Simulation summary

## Fe₃Si (I4/mmm, #139)
r2SCAN results
distance between nearest iron atoms: 2.51 Å
dNN(Fe–Si): 2.51 Å

## La₂Ag₄ZnGa₃ (P-4m2, #115)
r2SCAN results
dNN(Ag–Ga): 2.53 Å
dNN(Ag–Zn): 2.60 Å
dNN(La–Ga): 3.40 Å

## Ba2AgNi3F12 (C2/m)
r2SCAN+U results
dNN(Ni–F): 1.91 Å
dNN(Ag–F): 2.11 Å
dNN(Ba–F): 2.37 Å

## Ti11Ni4Zn9 (Cmmm)
r2SCAN results
dNN(Ti–Ni): 2.47 Å
distance between nearest zinc atoms: 2.58 Å
dNN(Ni–Zn): 2.61 Å
dNN(Ti–Zn): 2.71 Å